Computed values

[r²SCAN] Sc4NiBi2 in No. 140: bulk modulus B = 61 GPa
[r2SCAN+rVV10] (121) ZnSnAsP surface in No. 24: E_surf = 0.91 J/m²
[r²SCAN] (310) Y4HfN5 surface in No. 87: E_surf = 1.24 J/m²
[r²SCAN] SrMg2Ga2N4 in P4/m: theoretical minimum direct energy gap = 2.17 eV
[r²SCAN] (111) In2V2O7 surface in No. 227: E_surf = 0.80 J/m²
[r²SCAN] (001) RbLa2Ti2NbO10 surface in No. 99: E_surf = 0.35 J/m²
[r²SCAN] Ca3AlSb3 in No. 62: largest longitudinal-mode acousto-optic figure of merit = 32.63 10⁻¹⁵ s³/kg, max. Brillouin FOM (n⁷p²/ρv) = 1238.9 10⁻⁹ m² s/kg, pressure coefficient of the mean refractive index = 16.22 10⁻³ per GPa, maximum stress-optic constant C = 29.48 per TPa
[r²SCAN] half-Heusler NiZnSb: calculated density = 8.03 g/cm^3, decomposition energy ΔE_d (compound minus competing phases) = -28 meV atom⁻¹, cohesive energy = 3.13 eV/atom, N(E_F) = 0.363 per eV per atom
[HSE] ZnInON in No. 29: a-axis lattice thermal conductivity at 300 K (BTE, HSE06) = 26.98 W/mK, lattice thermal conductivity along the b axis at 300 K from the Boltzmann transport equation with HSE06 = 24.86 W/mK, c-axis κ_l at T = 300 K obtained by solving the BTE at the HSE06 level = 29.81 W/mK, cutoff MFP giving half of the total lattice thermal conductivity at 300 K by the BTE with the HSE06 hybrid functional = 178.0 nm, κ_L,avg (300 K, isotopically pure, BTE, HSE06) = 28.19 W/mK, fraction of the scattering of heat-carrying phonons arising from four-phonon (4ph) processes in an HSE06 Boltzmann transport calculation at 300 K = 6.9 %
[GGA-PBEsol] Ba11(CN2)2N6 in No. 102: formation energy from the elements = -0.63 eV/atom
[r²SCAN] (010) Nd5AsSe4 surface in No. 71: electron work function = 2.62 eV
[HSEsol] ordered In0.25Al0.75Te in No. 186 (remark: without LO-TO splitting): maximum zone-center phonon frequency (no LO-TO splitting) = 439 cm-1